Calculated properties

HgBi2O4 [C2/m, no. 12] was studied in HSE06, where its theoretical band-gap energy equals 3.04 eV.

Ir2Fe [Immm, no. 71] was studied in r2SCAN, where its theoretical band-gap energy equals 0.00 eV.

Within HSEsol, Ga15CdAs15Po [Cm, no. 8] is found to have a theoretical band-gap energy of 0.90 eV.

AuPd2Zr6 [I4/mmm, no. 139] was studied in r2SCAN, where its theoretical band-gap energy equals 0.00 eV.

Within HSE06, VLiSiO4 [Pnma, no. 62] is found to have a theoretical band-gap energy of 3.00 eV.

ordered Cd0.5Zn0.5BeTe2 [Pmn21, no. 31] was studied in r2SCAN+rVV10, where its theoretical band-gap energy equals 1.96 eV.

Within HSE06, Na2S·5H2O [Cmcm, no. 63] is found to have a theoretical band-gap energy of 4.75 eV.

Ag4SO4Te [P213, no. 198] was studied in DD-RSH-CAM with spin-orbit coupling, where its theoretical band-gap energy equals 2.24 eV.

ordered Rb0.5Na0.5DyO2 [R-3m, no. 166] was studied in r2SCAN (remark: 4f levels left out), where its theoretical band-gap energy equals 4.37 eV.

InY3Se5 [P21/m, no. 11] was studied in HSE06, where its theoretical band-gap energy equals 1.42 eV.

AlBe2Os2Si [C2, no. 5] was studied in r2SCAN, where its theoretical band-gap energy equals 0.00 eV.

Within DD-r2SCANH with spin-orbit coupling, ordered AgInTe1.5S0.5 [C2, no. 5] is found to have a theoretical band-gap energy of 1.05 eV.